Task: estimate the DFT-r2SCAN result for Sb on the As site (SbAs) in LaPdAs [P63/mmc] (1 in 8).
Answer: substitution energy E_sub 0.6 eV